formula	symmetry	functional	remark	ΔH_mix relative to Zr2CrMn3 (P63/mmc) and Zr2CrTi3 (P63/mmc) [meV/atom]
Zr2CrTi2Mn	Cmcm	PBEsol	doubtful: the cell and its end members may not have kept one structure	-46.92